First-principles data

According to ωB97M-V/SMD//B3LYP-D4, the third transition state in the aqueous cleavage of the Si-N bond of Si(OSiH3)2(NH2)-NHSiH3 (a cluster model of silicon oxynitride) by H2PO4⁻ (3 further explicit waters, etchant at 1 mol/L, associative path; at this point: Si-N breaks) has a Wiberg bond index of the Si–N bond to the leaving group of 0.15, a partial charge on the central Si from IAO population analysis of 1.89 e and an IAO-derived partial atomic charge on the N being displaced of -0.99 e.